RPBE on r²SCAN+rVV10 geometries run on shorted FeCAP made of (001)-oriented Pca21 ZrO2 and (111)-oriented, carbon-terminated TaC electrodes, tFE = 8 cation layers, B1-TaC strained to the FE lattice, abrupt monodomain model, P vs. cubic fluorite (remark: the same calculation in HSE06 missed its lab check; an electrode reconstructed) finished: Φn (P pointing away from the interface) = 1.78 eV, n-type Schottky barrier with polarisation pointing towards the interface = 1.82 eV, p-type SBH (polarization away from the interface) = 2.22 eV, hole Schottky barrier height with polarization pointing toward the interface = 2.18 eV
RPBE on r²SCAN+rVV10 geometries run on a shorted capacitor of tetragonal (P4mm) KNbO3 (001) between Ni-ended NiAl(001) electrodes, 17 cation planes thick, ending in KO, CsCl-type NiAl strained to fit the film, abrupt single-domain model (remark: the same calculation in HSE06 missed its lab check; a band edge is near the Fermi level in r2SCAN+rVV10, so carriers may spill into the film) finished: Φn (P pointing away from the interface) = 0.77 eV, n-type Schottky barrier with polarisation pointing towards the interface = -0.01 eV, p-type SBH (polarization away from the interface) = 0.87 eV, hole Schottky barrier height with polarization pointing toward the interface = 1.64 eV
PBEsol with a finer k-mesh on r²SCAN+rVV10 geometries run on a shorted capacitor of wurtzite GaN (0001) between Ta-ended TaN(111) electrodes, 8 cation planes thick, rock-salt TaN strained to fit the film, single domain (remark: the same calculation in HSE06 missed its lab check; an interface reacted; a band edge is near the Fermi level in r2SCAN+rVV10, so carriers may spill into the film; in GaN, electron barriers came out too high and hole barriers too low) finished: Φn (P pointing away from the interface) = 0.36 eV, n-type Schottky barrier with polarisation pointing towards the interface = -0.09 eV, p-type SBH (polarization away from the interface) = 1.57 eV, hole Schottky barrier height with polarization pointing toward the interface = 2.02 eV
PBEsol with a finer k-mesh on r²SCAN+rVV10 geometries run on short-circuited TiC(111)/wz-GaN(0001)/TiC(111) heterostructure with each electrode terminated by its C plane, 8 cation planes across the film, misfit taken up by straining the rock-salt TiC, single-domain configuration (remark: the same calculation in HSE06 missed its lab check; an interface reacted; a band edge is near the Fermi level in r2SCAN+rVV10, so carriers may spill into the film; in GaN, electron barriers came out too high and hole barriers too low) finished: Φn (P pointing away from the interface) = 0.03 eV, n-type Schottky barrier with polarisation pointing towards the interface = 1.62 eV, p-type SBH (polarization away from the interface) = 1.84 eV, hole Schottky barrier height with polarization pointing toward the interface = 0.25 eV